DFT results

crystal & case & method & remark & quadrupole coupling C_Q of ⁷¹Ga [MHz] & field-gradient asymmetry η \\
\hline
amorphous InGaZnO4 & Ga atom (bonded to 4 O; to 5 O without the defect; 2.21 Å from the defect) at an O vacancy (charge 0; the missing O was bonded to 2 Ga and 1 Zn; nearest metals In at 2.1 Å, Zn at 2.1 Å, Ga at 2.2 Å, Ga at 2.9 Å and In at 3.2 Å) & DFT (r2SCAN) & such values missed their lab check; a learned potential made the glass; the sign means little, as η is near 1 & -9.2 & 0.92 \\